Computed values

| formula | symmetry | system | theory | remark | result |
|---|---|---|---|---|---|
| Cu diffusion along the (11-21)[1-100] symmetric tilt grain boundary in hcp Ru | - | - | DFT (PBEsol) | the same calculation in r2SCAN missed its lab check | activation energy including any defect formation (along [1-100]) 3.43 eV; activation energy including any defect formation (along [11-2-6]) 3.43 eV; activation energy in the easiest direction minus the bulk's -1.59 eV; activation energy in the easiest direction minus the bulk's, plus the segregation energy -2.15 eV |
| α-cristobalite SiO2(101) with 4.9 single silanols per nm² | - | reaction Hf-O-H* + LaCp3 → Hf-O-La(C5H5)2* + CpH (next cycle's ligand exchange; following O-H* + HfCl4 → O-HfCl3* + HCl and then O-HfCl3* + H2O → O-HfCl2(OH)* + HCl and then O-HfCl2(OH)* + H2O → O-HfCl(OH)2* + HCl and then O-HfCl(OH)2* + H2O → O-Hf(OH)3* + HCl; the grafted Hf is bonded to one O and one OH of the surface), 1.63 nm² cell | RPBE//r2SCAN+rVV10 | not checked against measurements | adsorption energy before reaction (negative if bound) 0.18 eV; reaction energy (from the separated reactants to the separated products) 0.05 eV; reaction energy (from the separated reactants to the separated products, at the best site found) -0.37 eV; reaction energy (from the separated reactants to the adsorbed products, before desorption) 0.06 eV; desorption energy of the gaseous product -0.01 eV |
| a-InGaZnO4 | - | In atom (bonded to 5 O; to 6 O without the defect; 2.33 Å from the defect) at an O vacancy holding one H (charge +1; as H on metal; the missing O was bonded to 1 In, 1 Ga and 2 Zn; nearest metals Ga at 1.9 Å, In at 2.3 Å, Zn at 2.6 Å, Zn at 3.1 Å and In at 3.6 Å) | r2SCAN meta-GGA | not checked against measurements; a learned potential made the glass; includes a lasting rearrangement of the glass; without the cell's charged background, about 0.2 eV higher per unit of positive charge; with the core hole its sign may differ | initial-state In 1s binding-energy shift (relative to its element's mean in the defect-free film) 0.28 eV; initial-state In 1s binding-energy shift (relative to the same atom without the defect) 0.14 eV |
| Si(100) (2×1) reconstructed surface with every dimer atom capped by one H | - | reaction Si-H* + MoCl5 → Si-MoCl4* + HCl at a full inhibitor layer of butylphosphonic acid (bound by BuPO3H2 + H* → PC4H10O3* + H2; 5.1 per nm²), surface cell area 1.18 nm², p = 10 Pa | transition-state theory on HSE06-D3(BJ)//r2SCAN+rVV10 | not checked against measurements; a surface atom is drawn up, over an unknown barrier; from a constrained structure, not a true saddle; its electronic state is in doubt; other bonds change too; the final products' energy is unknown; with estimated vibrations | log10 of the net rate per site in s⁻¹, ignoring competing reactions (250 °C) -31.8; log10 of the net rate per site in s⁻¹, ignoring competing reactions (400 °C) -24.8; log10 of the net rate per site in s⁻¹, ignoring competing reactions (550 °C) -20.2 |
| dissociative attachment process e + GeOBr2 → Br⁻ + GeOBr in the gas phase | - | - | CCSD(T)//ωB97X-D3(BJ) | not checked against measurements | thermochemical threshold energy at 0 K -0.50 eV |
| SrIn4 | C2/m, no. 12 | r2SCAN-optimized geometry with lattice parameters b < c < a | LAK + Boltzmann transport with a constant relaxation time | the same calculation in r2SCAN missed its lab check on Hall coefficients for a constant mean free path; the mean Hall coefficient's sign depends on the scattering that is assumed; so anisotropic that a polycrystal's value can lie far from the mean | ordinary weak-field Hall coefficient at 295 K (negative if electron-like) (averaged over directions) 3.94 ×10⁻¹⁰ m³/C |
| amorphous HfO2 with 6.7 OH per nm² | - | bis(ethylcyclopentadienyl)ruthenium adsorbed on a full inhibitor layer of (dimethylamino)trimethylsilane (bound by SiMe3(NMe2) + H* → SiC3H9* + C2H7N; 2.5 per nm²), 1.19 nm² cell, gas at 10 Pa | transition-state theory on r2SCAN+rVV10 | not checked against measurements; one patch of a glass that a learned potential made; with estimated vibrations | log10 of the equilibrium fractional coverage by the intact molecule, ignoring reactions (250 °C) -6.6 |
| wz-Al0.67Sc0.33N with a cation-site La concentration of 16.7% | - | (0001) layer, -2% biaxial strain, one quasi-random Al24Sc16La8N48 structure, lowest polarization-inversion path found with no constraint on the path, 48 formula units | r2SCAN meta-GGA | not checked against measurements | switching barrier 33.1 meV per formula unit |